DFT results

barium silver iridium fluoride BaAg₂IrF₈ (#10) by r2SCAN => density 6.16 g/cm³
strontium copper tungstate (#12) by r2SCAN => density 6.88 g/cm³
lanthanum nickel palladium antimonide La₂Ni₄PdSb₃ (#115) by r2SCAN => density 8.42 g/cm³
V-Pd-Bi compound V₂Pd₉Bi (#123) by r2SCAN => density 11.3 g/cm³
Ba-La-Ni compound BaLa₂Ni (#160) by r2SCAN (remark: elastically unstable) => density 5.08 g/cm³
Rh2NiSn (I4/mmm) by r2SCAN => density 11 g/cm³
barium lanthanum ruthenium oxide Ba₂LaRuO₆ (#12) by r2SCAN => density 6.47 g/cm³
Sr-Ag-Sn-Bi compound Sr₂Ag₄Sn₃Bi (#115) by r2SCAN => density 7.40 g/cm³
C₁₂H₁₀Cl₂CsN₂O₄ (#2) by r2SCAN+rVV10 => density 2.03 g/cm³
barium metatantalate (#51) by r2SCAN => density 7.78 g/cm³; vs expt.: BaTa2O6 (hexagonal, P6/mmm): density = 7.65 g/cm³ (experimental density)
AgBiCr2O8 (I-4) by r2SCAN => density 6.10 g/cm³
cesium iron sulfide Cs₃FeS₃ (#64) by r2SCAN+rVV10 => density 3.93 g/cm³